DFT results

AlHF$_{2}$ (C2/c)
functional: PET-OMAD-S (machine-learned potential)
transverse wave speed c$_{T}$ in a polycrystalline solid: 4.638 km/s
Debye temperature from elastic wave velocities: 686.0 K

BaSr$_{5}$Si$_{2}$O$_{10}$ (Fmm2)
functional: DFT (PBEsol)
transverse wave speed c$_{T}$ in a polycrystalline solid: 2.676 km/s
Debye temperature from elastic wave velocities: 365.0 K

Zr$_{2}$CrN (P$\bar{3}$m1)
functional: DFT (PBEsol)
transverse wave speed c$_{T}$ in a polycrystalline solid: 3.428 km/s
Debye temperature from elastic wave velocities: 457.6 K

Ba$_{2}$SrIn$_{2}$As$_{3}$P (Cm)
functional: PET-MAD-S 1.6 (machine-learned potential)
transverse wave speed c$_{T}$ in a polycrystalline solid: 2.025 km/s
Debye temperature from elastic wave velocities: 216.3 K

Ba3Mg3Sb2AsH3 (R3)
functional: PET-MAD-S 1.6 (machine-learned potential)
transverse wave speed c$_{T}$ in a polycrystalline solid: 2.298 km/s
Debye temperature from elastic wave velocities: 259.4 K

ordered AlP$_{0.25}$As$_{0.75}$ (P$\bar{4}$m2)
functional: DFT (PBEsol)
transverse wave speed c$_{T}$ in a polycrystalline solid: 3.477 km/s
Debye temperature from elastic wave velocities: 409.8 K

Cs$_{2}$Rb$_{4}$OTe$_{2}$ (C2/m)
functional: DFT (PBEsol)
transverse wave speed c$_{T}$ in a polycrystalline solid: 1.406 km/s
Debye temperature from elastic wave velocities: 138.9 K

Cd$_{3}$HgZn$_{2}$Te$_{5}$Se (Cm)
functional: Stillinger-Weber (force field)
transverse wave speed c$_{T}$ in a polycrystalline solid: 1.821 km/s
Debye temperature from elastic wave velocities: 193.3 K

ZnCd$_{2}$O$_{3}$ (Cmc2$_{1}$)
functional: SevenNet-0+D3(BJ) (machine-learned potential)
transverse wave speed c$_{T}$ in a polycrystalline solid: 1.881 km/s
Debye temperature from elastic wave velocities: 257.5 K

Cs$_{2}$YSbTe$_{4}$ (P2/m)
functional: DFT (PBEsol)
transverse wave speed c$_{T}$ in a polycrystalline solid: 1.737 km/s
Debye temperature from elastic wave velocities: 170.9 K

Na$_{3}$LiCl$_{3}$Br (P4/mmm)
functional: DFT (PBEsol)
transverse wave speed c$_{T}$ in a polycrystalline solid: 2.492 km/s
Debye temperature from elastic wave velocities: 294.8 K

Nb$_{4}$C$_{3}$N (Fmm2)
functional: MACE-MPA-0 (machine-learned potential)
transverse wave speed c$_{T}$ in a polycrystalline solid: 3.346 km/s
Debye temperature from elastic wave velocities: 497.1 K

Si$_{6}$C$_{4}$SnGe (Cm)
functional: PET-MAD-S 1.6 (machine-learned potential)
transverse wave speed c$_{T}$ in a polycrystalline solid: 4.306 km/s
Debye temperature from elastic wave velocities: 579.8 K

Rb2FeIr3As4 (C222)
functional: DFT (PBEsol)
transverse wave speed c$_{T}$ in a polycrystalline solid: 2.053 km/s
Debye temperature from elastic wave velocities: 242.9 K

MgLuNO (Pmma)
functional: HSE06 hybrid DFT
transverse wave speed c$_{T}$ in a polycrystalline solid: 2.909 km/s
Debye temperature from elastic wave velocities: 405.1 K

CsK$_{2}$Co$_{3}$Se$_{6}$ (C2/m)
functional: DFT (PBEsol)
transverse wave speed c$_{T}$ in a polycrystalline solid: 2.441 km/s
Debye temperature from elastic wave velocities: 291.3 K